{"compound": "orthorhombic Ni3Pt2Fe2", "space_group": "Cmmm", "system": "+1% uniaxial strain along [100]", "method": "r2SCAN", "magnetic moment [Bohr magnetons per atom]": 1.23}
{"compound": "cubic Zn3CoLa", "space_group": "Pm-3m", "system": "at 10 GPa", "method": "PBEsol", "magnetic moment [Bohr magnetons per atom]": 0.00}
{"compound": "Ta7Co", "space_group": "I4/mmm", "method": "HSE12", "magnetic moment [Bohr magnetons per atom]": 0.05}
{"compound": "TiCo", "space_group": "P4/mmm", "system": "on the lattice of TiIr", "method": "WC", "magnetic moment [Bohr magnetons per atom]": 0.00}
{"compound": "orthorhombic Pt6CoFe5", "space_group": "Immm", "method": "r2SCAN", "magnetic moment [Bohr magnetons per atom]": 1.69}
{"compound": "Li3NpS4", "space_group": "Pmmm", "method": "HSE06", "magnetic moment [Bohr magnetons per atom]": 0.25}
{"compound": "tetragonal NiFe2Mn", "space_group": "P4/mmm", "system": "+0.8% biaxial strain in the (001) plane", "method": "vdW-DF-cx", "remark": "doubtful", "magnetic moment [Bohr magnetons per atom]": 0.72}
{"compound": "tetragonal Al3Ni2Cr", "space_group": "P4/mmm", "system": "-2% biaxial strain in the (001) plane", "method": "PBEsol", "remark": "not the ground state", "magnetic moment [Bohr magnetons per atom]": 0.00}